First-principles data

formula & symmetry & method & d ln M/d ln V & bulk modulus of elasticity [GPa] \\
\hline
TiV2Pt & Ama2 & r²SCAN & 14.9 & 190 \\
SrCoAgP & P4/nmm & r²SCAN & 1.33 & 63.7 \\